Crystal & Space group & Functional & Result \\
\hline
BaAg2ZrF8 & P2/m & r²SCAN & modulus of rigidity (G) 13.8 GPa; E 37.3 GPa; Poisson's ratio ν 0.35; mass density 5.10 g/cm³; B 34.2 GPa; A$_{U}$ 1.9 \\
Cs$_{2}$CeSnS$_{4}$ & P2/m & r2SCAN+rVV10 & electron occupation of the 5p subshell per cesium atom 6.0; occupied Cs 5p band center relative to the valence band maximum -9.03 eV; electron occupation of the 5d subshell per cerium atom 2.1; electron occupation of the 4f subshell per cerium atom 1.0; occupied Ce 4f band center relative to the valence band maximum -1.37 eV; electron occupation of the 5s subshell per tin atom 1.9 \\
biphosphammite (ADP) & - & r²SCAN & electron occupation of the 2p subshell per oxygen atom 5.0; occupied O 2p band center relative to the valence band maximum -2.43 eV \\
CsIn$_{4}$I$_{5}$ & C2/m & r2SCAN+rVV10 & occupied I 5p band center relative to the valence band maximum -2.37 eV \\